Computed values

Calculations on YCo2Ge2 (space group I4/mmm) with LDA+U yield a D(E) averaged from about 0.4 eV below to about 0.4 eV above E_F of 0.722 states/eV per atom.

With r2SCAN, we obtain for TiMoSiC3 (space group P3m1) a D(E) averaged from about 0.4 eV below to about 0.4 eV above E_F of 0.208 states/eV per atom.

Calculations on InSbSe4 (space group P1, triclinic) with r²SCAN+D3(BJ) yield a D(E) averaged from about 0.4 eV below to about 0.4 eV above E_F of 0.344 states/eV per atom.

Calculations on Ga4SnSb2Te (space group Cm, monoclinic) with mBEEF yield a D(E) averaged from about 0.4 eV below to about 0.4 eV above E_F of 0.089 states/eV per atom.

Calculations on Sc6SnGeS4 (space group C2/m, monoclinic) with LDA yield a D(E) averaged from about 0.4 eV below to about 0.4 eV above E_F of 0.557 states/eV per atom.

Calculations on Nb3Ru5Co4 (space group Pmmm, orthorhombic) with r2SCAN yield a D(E) averaged from about 0.4 eV below to about 0.4 eV above E_F of 0.984 states/eV per atom, a G_VRH of 133.2 GPa, an isotropic Young's modulus in the Voigt–Reuss–Hill (VRH) scheme of 343.5 GPa, a Hill-averaged Poisson ratio of 0.290, an isotropic aggregate V_P of 6.513 km s⁻¹ and a v_t (polycrystal) of 3.544 km s⁻¹.

Calculations on Nb2W2S7Se (space group P3m1, trigonal) with rev-vdW-DF2 yield a D(E) averaged from about 0.4 eV below to about 0.4 eV above E_F of 0.383 states/eV per atom.

With rev-vdW-DF2, we obtain for NbW3S4Se4 (space group P-6m2) (-3% biaxial strain in the (0001) plane, other dimensions held) a D(E) averaged from about 0.4 eV below to about 0.4 eV above E_F of 0.278 states/eV per atom, an E_strained − E_unstrained of 29.02 meV atom⁻¹ and a ⟨σ_∥⟩ (tension positive) of -7.918 GPa.

Calculations on Mo6Al7 (space group R-3m, rhombohedral) ([0001] axis strained uniaxially by +2%) with PBEsol yield a D(E) averaged from about 0.4 eV below to about 0.4 eV above E_F of 0.584 states/eV per atom, an E_strained − E_unstrained of 5.748 meV atom⁻¹ and a uniaxial normal stress (compression negative) of 6.235 GPa.

With PBEsol, we obtain for Hf4NiSb (space group P4/mcc) a D(E) averaged from about 0.4 eV below to about 0.4 eV above E_F of 0.952 states/eV per atom.

With PBEsol, we obtain for MnPt3Ni12 (space group P4/mmm, tetragonal) a D(E) averaged from about 0.4 eV below to about 0.4 eV above E_F of 1.435 states/eV per atom, a spin polarization near the Fermi level of -36.63 % and a largest local spin magnetic moment μ_spin of 3.157 μB.

Calculations on MnFeAu4Pd3 (space group P1, triclinic) with HSE06 yield a D(E) averaged from about 0.4 eV below to about 0.4 eV above E_F of 0.288 states/eV per atom, a spin polarization near the Fermi level of -15.44 % and a largest local spin magnetic moment μ_spin of 4.514 μB.

Calculations on Cu2ZnGaTe4 (space group Aem2, orthorhombic) with PBEsol yield a D(E) averaged from about 0.4 eV below to about 0.4 eV above E_F of 0.365 states/eV per atom, a G_VRH of 19.57 GPa, an isotropic Young's modulus in the Voigt–Reuss–Hill (VRH) scheme of 52.63 GPa, a highest Γ-point phonon frequency of the simulation cell of 209.3 cm^-1, an energy relative to the I-42m ordering of 9.679 meV atom⁻¹ and a Hill-averaged Poisson ratio of 0.345.

Calculations on MnPd2Pt9 (space group P4/mmm, tetragonal) with HSE06 yield a D(E) averaged from about 0.4 eV below to about 0.4 eV above E_F of 0.586 states/eV per atom, a spin polarization near the Fermi level of -28.24 % and a largest local spin magnetic moment μ_spin of 4.353 μB.

With HSE06, we obtain for HfV2N3 (space group P21/m, monoclinic) (at the lattice parameters of HfTi2N3) a D(E) averaged from about 0.4 eV below to about 0.4 eV above E_F of 0.159 states/eV per atom.

Calculations on Mg2FeO4 (space group Cmmm, orthorhombic) (spiral order, spins rotating in 120° steps) with LDA yield a D(E) averaged from about 0.4 eV below to about 0.4 eV above E_F of 0.491 states/eV per atom and a largest local spin magnetic moment μ_spin of 1.629 μB.

Calculations on In2B4PSb5 (space group P3m1) (+0.75% biaxial strain in the (0001) plane) with rev-vdW-DF2 yield a D(E) averaged from about 0.4 eV below to about 0.4 eV above E_F of 0.347 states/eV per atom and a ⟨σ_∥⟩ (tension positive) of 1.149 GPa.

With PBEsol, we obtain for La2CuP2O (space group C2/m, monoclinic) (under biaxial strain of -1.5% in the (001) plane, other dimensions fixed) a D(E) averaged from about 0.4 eV below to about 0.4 eV above E_F of 0.136 states/eV per atom, an E_strained − E_unstrained of 7.638 meV atom⁻¹ and a ⟨σ_∥⟩ (tension positive) of -4.189 GPa.

Calculations on Sr3Ag2Zn2Sb4 (space group P-3m1, trigonal) with HSE06 yield a D(E) averaged from about 0.4 eV below to about 0.4 eV above E_F of 0.043 states/eV per atom.

With HSE06, we obtain for Sc4CSeS2 (space group P-1, triclinic) (-1.2% (001) biaxial strain) a D(E) averaged from about 0.4 eV below to about 0.4 eV above E_F of 0.247 states/eV per atom, an E_strained − E_unstrained of 3.534 meV atom⁻¹ and a ⟨σ_∥⟩ (tension positive) of -2.804 GPa.

Calculations on Si9C7 (space group P3m1, trigonal) (under an applied pressure of 8 GPa) with GFN1-xTB (tight binding) yield a D(E) averaged from about 0.4 eV below to about 0.4 eV above E_F of 0.190 states/eV per atom.

Calculations on TaSTe (space group F-43m, cubic) (at the lattice parameters of HfSTe) with PBEsol yield a D(E) averaged from about 0.4 eV below to about 0.4 eV above E_F of 0.646 states/eV per atom, a C11 of 11.72 GPa, a C12 of 35.21 GPa and a C44 of -8.88 GPa.

With r2SCAN, we obtain for VNb2Mn3 (space group I4/mmm) (on the lattice of TaNb2Mn3) a D(E) averaged from about 0.4 eV below to about 0.4 eV above E_F of 0.417 states/eV per atom.

With r2SCAN, we obtain for ReSnTeS2Se (space group Cm, monoclinic) (-1.5% (010) biaxial strain) a D(E) averaged from about 0.4 eV below to about 0.4 eV above E_F of 0.373 states/eV per atom, an E_strained − E_unstrained of 2.727 meV atom⁻¹ and a ⟨σ_∥⟩ (tension positive) of -1.204 GPa.

Calculations on Au12In3Sn (space group P4/mmm, tetragonal) with r²SCAN+rVV10 yield a D(E) averaged from about 0.4 eV below to about 0.4 eV above E_F of 0.318 states/eV per atom.

With TM, we obtain for Hf2Nb2WC5 (space group R3m, rhombohedral) a D(E) averaged from about 0.4 eV below to about 0.4 eV above E_F of 0.290 states/eV per atom.

Calculations on MoWB (space group P4/mbm, tetragonal) with r2SCAN yield a D(E) averaged from about 0.4 eV below to about 0.4 eV above E_F of 0.548 states/eV per atom, a G_VRH of 164.5 GPa, an isotropic Young's modulus in the Voigt–Reuss–Hill (VRH) scheme of 421.9 GPa, a C11 of 545.0 GPa, a C12 of 196.3 GPa and a C13 of 229.8 GPa.

With LDA+SOC, we obtain for tantalum disulfide (space group Fmm2, orthorhombic) (orthorhombic Fmm2 starting geometry) a D(E) averaged from about 0.4 eV below to about 0.4 eV above E_F of 0.616 states/eV per atom.

Calculations on YZrTiNi9 (space group R3m) (-1% biaxial strain in the (0001) plane) with r2SCAN yield a D(E) averaged from about 0.4 eV below to about 0.4 eV above E_F of 1.014 states/eV per atom, an E_strained − E_unstrained of 2.752 meV atom⁻¹ and a ⟨σ_∥⟩ (tension positive) of -3.566 GPa.

Calculations on USbBi (space group P4/nmm, tetragonal) (+1.2% (001) biaxial strain) with HSE06 yield a D(E) averaged from about 0.4 eV below to about 0.4 eV above E_F of 0.361 states/eV per atom and a largest local spin magnetic moment μ_spin of 2.097 μB.

With SCAN+rVV10, we obtain for CoCuO4 (space group I41md, tetragonal) (at the lattice parameters of IrCuO4) a D(E) averaged from about 0.4 eV below to about 0.4 eV above E_F of 0.525 states/eV per atom, a spin polarization near the Fermi level of -72.60 % and a largest local spin magnetic moment μ_spin of 0.899 μB.

Calculations on TaNbVWTe8 (space group Cm, monoclinic) (under biaxial strain of +4.5% in the (100) plane, other dimensions fixed) with r2SCAN yield a D(E) averaged from about 0.4 eV below to about 0.4 eV above E_F of 0.424 states/eV per atom, a spin polarization near the Fermi level of 2.28 % and a largest local spin magnetic moment μ_spin of 1.863 μB.